Calculated properties

Within r2SCAN + Boltzmann transport with a constant mean free path, LaRhAs (I4$_{1}$md, No. 109) (DFT-r2SCAN optimised crystal structure) (remark: this method missed its lab check; a component's sign depends on the scattering that is assumed) is found to have a normal Hall coefficient at 295 K (low field along a, negative for n-type conduction) of 4.38 ×10⁻¹⁰ m³/C, a 295 K low-field ordinary Hall coefficient (B along c, electrons negative, holes positive) of 0.334 ×10⁻¹⁰ m³/C and a direction-averaged initial slope dρ_H/dB of the ordinary Hall resistivity at 295 K (negative if electron-like) of 3.03 ×10⁻¹⁰ m³/C.

ScPt2Sn (Fm-3m) (r2SCAN structure) was studied in r2SCAN + Boltzmann transport with a constant mean free path (remark: this method missed its lab check; the lattice has imaginary phonons at 295 K in one or more functionals; the bands' parts of the mean Hall coefficient nearly cancel, so unequal scattering could change even its sign), where its ordinary Hall coefficient for ω$_{cτ}$ ≪ 1 at 295 K (R$_{H}$ < 0 for electrons) equals 0.129 ×10⁻¹⁰ m³/C.